* the gas-phase dissociative ionization e⁻ + MgMeCl → MgMe + Cl⁺ + 2 e⁻: r2SCAN-D4//ωB97X-D3(BJ) (remark: not checked against measurements) thermochemical threshold Eth(0 K) 17.87 eV